Simulation summary

Calculations on a sheet of HfZrP2Cl2 (Pm) (2 layers) with HSE06@PBE (remark: doubtful) yield an ionization potential of 7.00 eV.